cubic Ti$_{4}$C$_{3}$N (Pm$\bar{3}$m), neutral Ti monovacancy (next to 6 C), 32-atom cell, μ$_{i}$ = μ$_{i}$(pure element); AM05 (remark: doubtful: it includes the strain energy of another functional's geometry); formation enthalpy: 8.45 eV
orthorhombic Fe$_{5}$CoPt$_{4}$ (Pmmm), (110) surface, film 6.5 angstroms in thickness; r2SCAN (remark: doubtful: this method may have relaxed the cell to another structure than the given one); surface energy: 1.86 J/m²
tetragonal Sc$_{2}$CrIr$_{5}$B$_{2}$ (P4/mbm); AM05; average DOS within approximately ±0.4 eV of the Fermi level: 0.524 states/eV per atom; spin polarization ratio near the Fermi energy: 65.27 %; largest single-site spin moment (m$_{max}$): 2.478 Bohr magnetons
tetragonal ScCoIn$_{5}$ (P4/mmm), neutral antisite Sc on the Co sublattice, 28-atom cell, μ$_{i}$ = μ$_{i}$(pure element); HSE06 (remark: doubtful: it includes the strain energy of another functional's geometry); formation enthalpy: 0.57 eV
Ta3W2Mo3 (R-3m); r2SCAN; unit-cell parameter a: 9.070 angstrom; cell length c: 5.537 angstrom
hexagonal MoNiAs (P$\bar{6}$2m); PBEsol; mean atomic volume: 13.2 Å^3/atom
monoclinic Mg$_{3}$SeTe$_{2}$ (Cc); PET-MAD-S 1.6 (machine-learned potential); formation enthalpy: -1.20 eV per atom
monoclinic Ga$_{2}$Te$_{5}$ (C2/m); r²SCAN+D3(BJ); mean atomic volume: 32.1 Å^3/atom
Sr2NiCu3Si2 (P3m1), (11-20) surface, 10.2 Å film; PBEsol; average DOS within approximately ±0.2 eV of the Fermi level: 0.510 states/eV per atom
orthorhombic BaZnCl$_{4}$ (Pbcn), (001) surface, film 3.4 angstroms in thickness; HSE12; ionisation energy: 8.53 eV
monoclinic CoI$_{2}$O$_{6}$ (P2$_{1}$); HSE06; closest atom–atom distance: 1.803 angstrom
orthorhombic Y$_{3}$Co$_{2}$Al$_{9}$ (Immm); r2SCAN; unit-cell parameter a: 4.254 angstrom; lattice constant b: 9.621 angstrom; cell length c: 12.10 angstrom
tetragonal CoPdNi$_{2}$ (P4/mmm); vdW-DF2; calculated band gap: 0.00 eV
ilmenite-type ZnGeO$_{3}$; HSE06; formation enthalpy: -1.68 eV per atom
Zn4O3S (I-42m), (100) surface, 7.2 Å film; vdW-DF2; CBM depth below vacuum: 4.95 eV
tetragonal Mg$_{2}$Sc$_{2}$Au$_{2}$AgZn (P$\bar{4}$m2), neutral antisite Sc on the Ag sublattice, 32-atom cell, μ$_{i}$ = μ$_{i}$(pure element); PET-MAD-S 1.6 (machine-learned potential); formation enthalpy: 0.76 eV
NaSrBi (P-62m); PET-OMAD-S (machine-learned potential); bulk modulus B: 26 GPa
rhombohedral Mg$_{3}$CdZn$_{3}$O$_{7}$ (R3m); DSH; calculated width of the largest electronic gap close to E$_{F}$: 3.415 eV; calculated energy separation between the highest filled and lowest empty states: 3.415 eV
orthorhombic ScB$_{2}$C (Pmma), P atom occupying a C lattice site, substituted fraction x = 1/8; PBEsol; average DOS within approximately ±0.4 eV of the Fermi level: 0.238 states/eV per atom
orthorhombic NbFeGe (Pnma); r2SCAN; unit-cell parameter a: 6.288 angstrom; lattice constant b: 3.846 angstrom; cell length c: 7.001 angstrom; volumetric mass density: 8.684 g/cm^3; ⟨d$_{NN}$⟩: 2.451 angstrom; closest atom–atom distance: 2.346 angstrom
Ag2AlTe3 (Cc); r2SCAN; average DOS within approximately ±0.4 eV of the Fermi level: 0.480 states/eV per atom
triclinic Sr$_{3}$Pd$_{4}$Sn$_{7}$ (P$\bar{1}$), Au atom occupying a Pd lattice site (5-fold site), substituted fraction x = 1/8; r²SCAN+SOC (remark: doubtful: it includes the strain energy of another functional's geometry); substitutional energy: 0.38 eV
ZnIn2TiO6 (R3); r2SCAN; unit-cell parameter a: 5.314 angstrom; cell length c: 14.19 angstrom
monoclinic CaRhZn (C2/m), Ga atom occupying a Zn lattice site, substituted fraction x = 1/12; r2SCAN; average DOS within approximately ±0.4 eV of the Fermi level: 0.511 states/eV per atom
Ba2MgAu4Si3 (P-4m2); rev-vdW-DF2; average DOS within approximately ±0.4 eV of the Fermi level: 0.422 states/eV per atom
monoclinic Ti$_{2}$NiAs (P2$_{1}$/m); SG4; average DOS within approximately ±0.2 eV of the Fermi level: 0.858 states/eV per atom
tetragonal ZnInAlTe$_{4}$ (I$\bar{4}$), Hf atom occupying an In lattice site, substituted fraction x = 1/5; r2SCAN; substitutional energy: 0.58 eV
rhombohedral Mn$_{2}$Cr$_{3}$AlS$_{8}$ (R$\bar{3}$m), neutral Mn monovacancy, 28-atom cell, μ$_{i}$ = μ$_{i}$(pure element); HSE06 (remark: doubtful: it includes the strain energy of another functional's geometry); formation enthalpy: 4.73 eV
hexagonal RbZnP (P6$_{3}$/mmc); r²SCAN+D4 (remark: doubtful); effective mass of electrons: 0.41 m_e
LaAu3Al3 (Pmmn), (100) surface, 8.8 Å film; HSE12; work function: 4.04 eV
inverse Heusler Mn$_{2}$CoGe, Pb atom occupying a Ge lattice site, substituted fraction x = 1/8; r2SCAN (remark: doubtful); substitutional energy: 1.46 eV
orthorhombic HfSnS$_{4}$ (Imma), In atom occupying a Hf lattice site, substituted fraction x = 1/4; r2SCAN; unit-cell parameter a: 7.364 angstrom; lattice constant b: 7.271 angstrom; cell length c: 10.57 angstrom; mean dopant–neighbour distance over the 6 closest atoms: 2.629 angstrom; relative change in volume per atom: 0.467 %